## Mg2Br3Cl, sheet
SevenNet-0 (machine-learned potential) results
energy of mixing from MgCl2 and MgBr2 as such sheets: 11.54 meV/atom